DFT results

## gaseous CuF2, name: copper difluoride
PBE0-D3(BJ)//ωB97X-D3(BJ) results
remark: not checked against measurements; a ground state's spin is unsure
adiabatic ionisation potential (AIP): 12.77 eV

## gaseous IrF4, name: iridium tetrafluoride
B2GP-PLYP-D3(BJ)//ωB97X-D3(BJ) results
remark: not checked against measurements; a ground state's spin is unsure
adiabatic ionisation potential (AIP): 11.90 eV

## gaseous HfH(vinyl)2, name: hydridodivinylhafnium
ωB97M-V//ωB97X-D3(BJ) results
remark: not checked against measurements
adiabatic ionisation potential (AIP): 6.12 eV

## gaseous NiCl(NH2), name: amidochloronickel
PBE0-D3(BJ)//ωB97X-D3(BJ) results
remark: not checked against measurements; a ground state's spin is unsure
adiabatic ionisation potential (AIP): 9.41 eV

## gaseous CH3CH2CO
ωB97M-V//ωB97X-D3(BJ) results
remark: not checked against measurements
adiabatic ionisation potential (AIP): 6.72 eV

## gaseous Ge(SiH3)2, name: bis(silyl)germanium
CCSD(T)//ωB97X-D3(BJ) results
remark: not checked against measurements
adiabatic ionisation potential (AIP): 7.85 eV
EA_vert: 1.76 eV
adiabatic electron affinity EA_ad: 1.99 eV
vertical detachment energy of the anion: 2.15 eV

## gaseous MnOCl, name: chlorooxomanganese
r²SCAN-D4//ωB97X-D3(BJ) results
remark: not checked against measurements; a ground state's spin is unsure
adiabatic ionisation energy to the rearranged cation: 10.16 eV

## gaseous aniline
r²SCAN-D4//ωB97X-D3(BJ) results
adiabatic ionisation potential (AIP): 7.46 eV

## gaseous GeCl2(NMe2), name: dichloro(dimethylamido)germanium
ωB97M-V//ωB97X-D3(BJ) results
remark: not checked against measurements
adiabatic ionisation potential (AIP): 7.37 eV
EA_vert: 2.14 eV
adiabatic electron affinity EA_ad: 3.10 eV
vertical detachment energy of the anion: 3.93 eV

## gaseous ZnBrI, name: bromoiodozinc
B2GP-PLYP-D3(BJ)//ωB97X-D3(BJ) results
remark: not checked against measurements
adiabatic ionisation potential (AIP): 9.81 eV
adiabatic electron affinity EA_ad: 1.24 eV

## gaseous FeO(OH), name: hydroxooxoiron
ωB97M-V//ωB97X-D3(BJ) results
remark: not checked against measurements; the double hybrid and the other functionals disagree; a ground state's spin is unsure
adiabatic ionisation potential (AIP): 9.76 eV

## gaseous CrO2I, name: iododioxochromium
ωB97M-V//ωB97X-D3(BJ) results
remark: not checked against measurements; a ground state's spin is unsure; spin-contaminated
adiabatic ionisation potential (AIP): 9.87 eV

## gaseous PMe(NCO), name: (isocyanato)(methyl)phosphorus
ωB97M-V//ωB97X-D3(BJ) results
remark: not checked against measurements
adiabatic ionisation potential (AIP): 7.72 eV

## gaseous ZrF(OH), name: fluoro(hydroxo)zirconium
ωB97M-V//ωB97X-D3(BJ) results
remark: not checked against measurements; a ground state's spin is unsure
adiabatic ionisation potential (AIP): 6.58 eV
EA_vert: 0.79 eV
adiabatic electron affinity EA_ad: 0.88 eV

## gaseous SeH(iPr), name: hydrido(isopropyl)selenium
PBE0-D3(BJ)//ωB97X-D3(BJ) results
remark: not checked against measurements
adiabatic ionisation potential (AIP): 8.53 eV

## gaseous CClBr2, name: dibromochloromethyl radical
CCSD(T)//ωB97X-D3(BJ) results
adiabatic ionisation potential (AIP): 7.90 eV

## gaseous Ni(O2CH)2, name: bis(formato)nickel
B2GP-PLYP-D3(BJ)//ωB97X-D3(BJ) results
remark: not checked against measurements; a ground state's spin is unsure; spin-contaminated
adiabatic ionisation potential (AIP): 9.90 eV

## gaseous RhCl(CO), name: carbonylchlororhodium
r²SCAN-D4//ωB97X-D3(BJ) results
remark: not checked against measurements; a ground state's spin is unsure; an electronic state is unsure
adiabatic ionisation potential (AIP): 9.09 eV

## gaseous InH2(OMe2), name: (dimethyl ether)dihydridoindium
ωB97M-V//ωB97X-D3(BJ) results
remark: not checked against measurements
adiabatic ionisation potential (AIP): 5.53 eV

## gaseous BMe(NH2)2, name: diamino(methyl)borane
ωB97M-V//ωB97X-D3(BJ) results
remark: not checked against measurements
adiabatic ionisation potential (AIP): 9.11 eV

## gaseous GeS, name: germanium monosulfide
ωB97M-V//ωB97X-D3(BJ) results
remark: not checked against measurements
adiabatic ionisation potential (AIP): 9.83 eV
EA_vert: 0.47 eV
adiabatic electron affinity EA_ad: 0.61 eV
vertical detachment energy of the anion: 0.72 eV

## gaseous C2H6, name: ethane
r²SCAN-D4//ωB97X-D3(BJ) results
adiabatic ionisation potential (AIP): 11.11 eV

## gaseous GeF3(NH3), name: amminetrifluorogermanium
ωB97M-V//ωB97X-D3(BJ) results
remark: not checked against measurements
adiabatic ionisation potential (AIP): 6.99 eV

## gaseous ReO2H, name: hydridodioxorhenium
PBE0-D3(BJ)//ωB97X-D3(BJ) results
remark: not checked against measurements; a ground state's spin is unsure
adiabatic ionisation potential (AIP): 9.40 eV
EA_vert: 2.35 eV
adiabatic electron affinity EA_ad: 2.42 eV